Simulation summary

According to DFT (r2SCAN), Co4TbB (space group P6/mmm) has an average Bader volume of Tb of 15.2 Å³, an average Bader volume of Co of 12.6 Å³ and an average Bader volume of B of 8.3 Å³.
According to r²SCAN with spin–orbit coupling, monoclinic AgGa(SeO$_{4}$)$_{2}$ (space group No. 12) has a hole-band spin splitting of 0.00 meV, a spin-splitting parameter α of the valence band of 0.00 eV Å, a CB spin splitting of 0.00 meV and a SOC-induced spin-splitting parameter α (conduction band) of 0.00 eV Å.
According to DFT (r2SCAN), monoclinic Zr$_{3}$CoGa$_{3}$ (space group No. 12) has a relative change in magnetic moment per unit volumetric strain, (dM/M)/(dV/V) of 2.12 and a bulk modulus of 122 GPa.
At the DFT (r2SCAN) level, orthorhombic Y(SeO$_{3}$)Cl (space group No. 62) shows an O 2p PDOS per atom integrated over occupied states of 4.9 and an occupied O 2p band centre relative to the VBM of -2.38 eV.